Simulation summary

With r²SCAN+D3(BJ), we obtain for Nb substituting for In in beta-InSe (P63/mmc) (1 in 16) a total spin magnetic moment of the cell of 2 μ_B and a highest spin moment of any atom of 1.298 μ_B. Calculations on Vac_Al⁰ in Al1 Cr1 N2 Ti4 (P-6m2) (calculated in a cell of 32 atoms) with PBEsol yield a DOS near E_F (about ±0.4 eV) of 0.769 states/eV per atom, an electron spin polarization in an energy window around E_F of -5.48 %, a total spin magnetic moment of the cell of 12.46 μ_B and a highest spin moment of any atom of 2.296 μ_B. Calculations on a (100) thin film of Ag1 Ga1 S4 Zn2 (~11 Å slab cut parallel to {110} of the tetragonal parent structure, with O occupying the outermost S sites) with HISS+SOC yield an electron affinity χ of 4.1 eV. With r²SCAN+SOC, we obtain for the (110) surface of ZrAg2In (Fm-3m) (4.7 Å film) a DOS near E_F (about ±0.2 eV) of 0.779 states/eV per atom. With PBEsol, we obtain for W_Si (site 2 of 3) in open-framework elemental silicon (Si24) (Cmcm) (1-in-36 replacement) a substitutional energy of 4.0 eV. Calculations on a (110) thin film of O4 Ti1 W1 (~7 Å slab cut parallel to {100} of the tetragonal parent structure, with Se occupying the outermost O sites) with optPBE-vdW yield an IP of 5.4 eV. With PET-OMAD-S (machine-learned potential), we obtain for Nb3WMo6 (P21/m) an incompressibility of 228 GPa. With HSE06, we obtain for the (11-20) surface of AgGaTe2 (silver gallium ditelluride) (R3m) (film thickness 8.9 Å) a computed direct gap E_g,dir of 1.401 eV. In experiments on bulk AgGaTe2 (chalcopyrite, I-42d), the band gap is 1.32 eV (direct). Calculations on H_i⁰ in Ag1 As1 Ge1 O5 (C2/c) (32-atom host supercell, chemical potentials taken from the elemental phases) with r²SCAN+D3(BJ)-ATM (remark: doubtful: it includes the strain energy of another functional's geometry) yield a ΔE_f of 0.9 eV. Calculations on P substituting for O (site 1 of 3) in SnGe3O8 (Cmmm) (1 in 16) with r2SCAN yield a unit-cell parameter a of 6.349 Å, a b lattice parameter of 6.711 Å, a unit-cell parameter c of 6.086 Å, a doped-site bond distance d_avg, averaged over the 3 nearest neighbours of 2.103 Å and an atomic volume change ΔΩ/Ω_0 of 7.728 %. Calculations on the (001) surface of Au1 Ti2 (I4/mmm) (film thickness 11.1 Å) with vdW-DF-cx yield an E_surf of 3.0 J m⁻². With MS1, we obtain for the (100) surface of Ga1 I5 Na4 (C2/m) (film thickness 6.6 Å) an IP of 5.1 eV.